With DFT-PBEsol, we obtain for V₆PdPt in Pm3̄ a formation enthalpy of -0.31 eV atom⁻¹.
Calculations on PtGeS in Pca2₁ with HLE17 yield an electron band mass of 0.17 m_e.
With DFT-PBEsol, we obtain for SrPdSe in I4₁md a calculated band gap Eg of 0.00 eV.
With DFT-r2SCAN, we obtain for GeIrF₆ in P3̄ a largest atomic spin magnetic moment of 0.266 Bohr magnetons.
Calculations on ordered TiP₀.₅Sb₀.₅ in P6₃/mmc (uniaxially strained by +2% along [112̄0], zero transverse strain) with DFT-PBEsol yield a calculated band gap Eg of 0.00 eV.
Calculations on ZnGeAs₂ in Aem2 with DFT-r2SCAN yield a total energy with respect to the I4̄2d-ordered phase of 27.99 meV/atom.
With DFT (LDA), we obtain for Sr₃MnBi₂O₉ in P3̄m1 a near-Fermi-level density of states (DOS, window half-width ≈ 0.4 eV) of 0.106 states/eV per atom, a near-EF spin polarization of 19.65 % and a largest atomic spin magnetic moment of 2.836 Bohr magnetons.
With SCAN, we obtain for TiTaNbMo₆ in P312 (+1.5% equibiaxial strain in (0001)) a near-Fermi-level density of states (DOS, window half-width ≈ 0.2 eV) of 0.725 states/eV per atom.
Calculations on V₂MnSn₅Si in C2 (+2.4% equibiaxial strain in (001)) with DFT-PBEsol (remark: doubtful) yield a magnetic moment per atom of 0.14 μ_B/atom.
With MACE-MPA-0+D3(BJ) (machine-learned potential), we obtain for GeIBr2 in C2/m a formation enthalpy of -0.78 eV atom⁻¹.
Calculations on Nb₂Ni₂Zn₃ in C2/m with DFT-r2SCAN yield a mean bond length between the Nb site and its 12 nearest neighbours of 2.794 Å.
Calculations on AlMo₅ in Cmmm (-0.75% equibiaxial strain in (010)) with HSEsol yield a volume of 14.9 Å³ per atom.
With DFT-PBEsol, we obtain for BaSnF₆ in Fm3̄m (biaxially strained by +1.6% in the (111) plane, cell otherwise fixed) a strain energy of 2.322 meV/atom and an average of the two in-plane principal stresses (tension taken as positive) of 1.338 GPa.
Calculations on AgCr4MnSe8 in F-43m with DFT-HSE06 yield a calculated band gap Eg of 0.00 eV.
Calculations on Al₆N₅As in R3 (-0.5% equibiaxial strain in (0001)) with DFT-PBEsol yield a volume of 11.9 Å³ per atom.
With LAK, we obtain for TiWAl6 in C2/m (+0.5% uniaxial strain along [100]) a calculated band gap Eg of 0.00 eV.
With MS-B86bl, we obtain for ordered Ba₀.₅Sr₀.₅F in R3̄m (at the lattice parameters of BaCaF₂) a calculated band gap Eg of 0.00 eV.
Calculations on W₆Cu₇ in R3̄m (uniaxially strained by +3% along [11̄00], zero transverse strain) with DFT-HSE06 yield a near-Fermi-level density of states (DOS, window half-width ≈ 0.4 eV) of 0.465 states/eV per atom.
With r2SCAN+D3(BJ), we obtain for CB4Cl6O in R3m (remark: doubtful) a mh* (harmonic average over directions) of 6.038 m_e.
Calculations on AsNO in I2₁2₁2₁ (at the lattice parameters of PNO) with r2SCAN-L yield a mh* (harmonic average over directions) of 1.738 m_e.
With HSE06+D3(BJ), we obtain for HfTiVSe₆ in Cm (uniaxially strained by +3% along [010], zero transverse strain) a calculated band gap Eg of 0.00 eV.
Calculations on Sc₂O₃ in Pbca (+1.2% equibiaxial strain in (100)) with DFT-HSE06 yield a calculated band gap Eg of 5.71 eV. As measured, unstrained Sc2O3 (Ia-3) has a band gap of 6.0 eV (approximate).
With DFT-r2SCAN, we obtain for PuB₁₂ in Fm3̄m (+3% [001] uniaxial strain) a magnetic moment per atom of 0.34 μ_B/atom.
With SCAN, we obtain for NiGe in P63/mmc (remark: doubtful: it includes the strain energy of another functional's geometry) a formation enthalpy of -0.33 eV atom⁻¹.
With r2SCAN+SOC, we obtain for SrAg₂Se₂ in C2/c a calculated band gap Eg of 1.12 eV.
With DFT-PBEsol, we obtain for Ti6In6P2N in C2/m a formation enthalpy of -0.70 eV atom⁻¹.
Calculations on SrCaHf₂O₆ in P4/mmm with DFT-r2SCAN yield an a-axis lattice constant of 4.087 Å, a cell length c of 8.173 Å, a mass per unit volume of 7.062 g/cm^3 and a mean nearest-neighbour (NN) spacing of 2.207 Å.
Calculations on SnO in P6₃mc (at the lattice parameters of PbO) with DFT (LDA) yield a calculated lowest direct bandgap of 1.694 eV. Measurements on unstrained SnO (P4/nmm) find a smallest direct gap of 2.5 eV.
With r2SCAN+D3(BJ), we obtain for HfV2SSe5 in P3m1 a formation enthalpy of -1.07 eV atom⁻¹.
With MACE-MPA-0 (machine-learned potential), we obtain for K₅PtAuO₂ in P4/mmm a formation enthalpy of -0.84 eV atom⁻¹.
With rVV10, we obtain for C5FeSe5 in C2/c (+1% biaxial strain in the (100) plane) a volume of 24.5 Å³ per atom.
Calculations on CrPt₇ in I4/mmm with revTPSS yield a calculated band gap Eg of 0.00 eV.